Simulation summary

## rock-salt GaTe (space group Fm-3m), (001) surface, 8.7 Å film
r2SCAN-L results
electronic DOS in a window of about ±0.2 eV centered on the Fermi energy: 0.402 states/eV per atom

## intermetallic ZrCo2Ni4, (101)-oriented film, about 11 Å thick (on the ordered crystal's own axes), with Pd for the outermost Ni
HSE06 hybrid DFT results
electronic DOS in a window of about ±0.2 eV centered on the Fermi energy: 0.388 states/eV per atom
spin polarization near EF: -25.82 %
maximum local spin moment: 2.369 μ_B

## intermetallic V2Rh3 (space group Immm)
HSE06 hybrid DFT results
electronic DOS in a window of about ±0.2 eV centered on the Fermi energy: 0.671 states/eV per atom

## intermetallic Rh2Pd3 (space group R-3m), (0001) surface plane, 11.1 Å film
GGA-PBEsol results
electronic DOS in a window of about ±0.2 eV centered on the Fermi energy: 2.307 states/eV per atom

## intermetallic CoAu5, (101)-oriented film, about 11 Å thick ({331} on the underlying cubic axes)
GGA-PBEsol results
electronic DOS in a window of about ±0.2 eV centered on the Fermi energy: 0.693 states/eV per atom
spin polarization near EF: -49.61 %
maximum local spin moment: 1.907 μ_B

## NiAlP, (110) film, about 12 Å thick (on the ordered crystal's own axes), with In for the outermost Al
r2SCAN meta-GGA results
electronic DOS in a window of about ±0.2 eV centered on the Fermi energy: 0.355 states/eV per atom

## intermetallic Ta4Rh5In (space group P4/mmm), (110) surface plane, 6.1 Å film
WC results
electronic DOS in a window of about ±0.2 eV centered on the Fermi energy: 0.804 states/eV per atom

## NbMoSi (niobium molybdenum silicide) (space group P-62m)
GGA-PBEsol results
electronic DOS in a window of about ±0.2 eV centered on the Fermi energy: 0.400 states/eV per atom
VRH shear modulus G: 120.2 GPa
VRH Young's modulus: 307.5 GPa
single-crystal elastic constant C11: 389.8 GPa
single-crystal elastic constant C12: 161.8 GPa
single-crystal elastic constant C13: 164.8 GPa

## HfRuSi (space group Pnma), (010) surface, 8.1 Å film
GGA-PBEsol results
electronic DOS in a window of about ±0.2 eV centered on the Fermi energy: 0.815 states/eV per atom

## La3Pt2NiZnSn2 (space group Amm2), (010) surface plane, 12.9 Å film
HSEsol results
electronic DOS in a window of about ±0.2 eV centered on the Fermi energy: 0.539 states/eV per atom

## LaCuCoP2 (lanthanum copper cobalt phosphide) (space group I-4m2), (100) surface plane, 7.9 Å film
HSE06 hybrid DFT results
electronic DOS in a window of about ±0.2 eV centered on the Fermi energy: 0.324 states/eV per atom

## FeB-type ZrGe, (110) surface plane, 3.4 Å film
r2SCAN meta-GGA results
electronic DOS in a window of about ±0.2 eV centered on the Fermi energy: 0.777 states/eV per atom

## Pd2AsSe (space group P21/c), (001) surface plane, 5.7 Å film
TM results
remark: doubtful: the average over energy may be far from the value at the Fermi level itself, and can even change the other way
electronic DOS in a window of about ±0.2 eV centered on the Fermi energy: 0.577 states/eV per atom

## intermetallic Ta5Mo2 (space group R-3m)
HSE06 hybrid DFT results
electronic DOS in a window of about ±0.2 eV centered on the Fermi energy: 0.771 states/eV per atom

## intermetallic Sr2In3 (space group Fdd2), (100) surface plane, 5.6 Å film
GGA-PBEsol results
electronic DOS in a window of about ±0.2 eV centered on the Fermi energy: 0.782 states/eV per atom

## Nb2GaN (niobium gallium nitride) (space group P63/mmc), (10-10) surface plane, 10.8 Å film
HSE06 hybrid DFT results
electronic DOS in a window of about ±0.2 eV centered on the Fermi energy: 0.379 states/eV per atom